DFT-r2SCAN predicts that ZnLi₂Cl₂Br₂ (No. 65) has a mean atomic volume of 21.0 Å^3/atom.

r2SCAN+D3(BJ) gives CdSr₂I₆ (No. 162) a mean atomic volume of 42.9 Å^3/atom.

mBEEF predicts that LiCuF2 (R-3m) has a mean atomic volume of 10.7 Å^3/atom.

r2SCAN+D3(BJ)-ATM+SOC predicts that Zn₂LaBaSi₂ (No. 164) (under biaxial strain of -1% in the (0001) plane) has a mean atomic volume of 23.9 Å^3/atom.